{"formula": "monoclinic NbLaPb₂O₆", "sg": "C2/m, #12", "xc": "PBE", "electron effective mass [m_0]": 0.36}
{"formula": "rhombohedral SnSi₆Ge₇", "sg": "R3, #146", "case": "+1.6% isotropic strain within the (0001) plane", "xc": "GFN1-xTB (tight binding)", "electron effective mass [m_0]": 0.33}
{"formula": "trigonal Sc₂Ge₂Te₅", "sg": "P-3m1, #164", "xc": "rVV10", "electron effective mass [m_0]": 0.49}
{"formula": "CdSn3O4", "sg": "P4mm", "xc": "LDA", "electron effective mass [m_0]": 0.92}
{"formula": "PbS", "sg": "P63/mmc", "lab value": "PbS (Fm-3m): electron mass 0.1 m_e", "xc": "mBJ", "electron effective mass [m_0]": 0.35}
{"formula": "monoclinic TiZrN₂O", "sg": "Cc, #9", "case": "-1% isotropic strain within the (001) plane", "xc": "PBE", "remark": "doubtful", "electron effective mass [m_0]": 1.25}
{"formula": "hexagonal ordered In₀.₅Ga₀.₅S", "sg": "P-6m2, #187", "xc": "r2SCAN+rVV10", "electron effective mass [m_0]": 0.19}
{"formula": "proustite (Ag₃AsS₃)", "case": "under uniaxial strain of -3% in the [0001] direction", "xc": "LDA", "electron effective mass [m_0]": 0.45}